iron aluminum boride (Fe3Al2B2) (space group Cmmm, orthorhombic), (110) surface, 14.2-Å-thick slab
functional: HISS
remark: doubtful
vacuum work function: 4.3 eV

Ge2Sb4STe7 (space group Pm, monoclinic), freestanding sheet, 2 monolayers
functional: rVV10
remark: doubtful
vacuum work function: 5.7 eV

Hf3Ge2 (space group P4/mbm), (101) surface, 6.5 Å film
functional: HSE06
vacuum work function: 3.8 eV

ScZr8 intermetallic (space group P6/mmm, hexagonal), (10-10) surface, 22.3-Å-thick slab
functional: PBEsol
vacuum work function: 4.2 eV

Ti (space group R-3m), (11-20) surface, 7.2 Å film
functional: HSE12s
vacuum work function: 3.4 eV
measured: Ti (P63/mmc): work function 4.1 eV (approximate value, photoelectric threshold)

hafnium nickel germanide (HfNi6Ge6) (space group P6/mmm, hexagonal), (10-11) surface, 3.8-Å-thick slab
functional: r2SCAN
vacuum work function: 4.7 eV

gold (space group Fm-3m, cubic), (10-11) surface, 12.1-Å-thick slab
functional: rev-vdW-DF2
remark: doubtful
vacuum work function: 5.4 eV
measured: Au (Fm-3m): work function 5.31 eV (photoelectric)

tantalum niobium silver sulfide (TaNbAgS4), Ag(Nb)^× in a sheet, 28 atoms/cell
functional: optB86b-vdW
remark: doubtful
vacuum work function: 5.6 eV

gadolinium platinum silicide (GdPtSi), (110)-oriented film, ~7 Å thick, outermost Pt replaced by Ni
functional: r2SCAN
vacuum work function: 3.7 eV

calcium lanthanum nitride (Ca5LaN4) (space group C2/m, monoclinic), (010) surface, 7.2-Å-thick slab
functional: r2SCAN
vacuum work function: 2.3 eV

PtNi3 (space group R-3m), (10-10) surface, 5.3 Å film
functional: HSE06
remark: doubtful
vacuum work function: 4.5 eV

orthorhombic gersdorffite (nickel arsenic sulfide), (100) surface, 8.4-Å-thick slab
functional: r2SCAN+SOC
vacuum work function: 5.0 eV

NbWAl6 intermetallic (space group C2/m, monoclinic), (010) surface, 7.7-Å-thick slab
functional: r2SCAN
vacuum work function: 4.5 eV

ScOsGe (space group P-62m), (10-10) surface, 18.0 Å film
functional: HSEsol
remark: doubtful
vacuum work function: 4.2 eV

rubidium potassium silver antimonide (Rb3K2AgSb2) (space group R-3m, rhombohedral), (10-10) surface, 8.7-Å-thick slab
functional: PBEsol
vacuum work function: 2.4 eV

WCr intermetallic (space group Imma, orthorhombic), (001) surface, 17.0-Å-thick slab
functional: r2SCAN
vacuum work function: 4.9 eV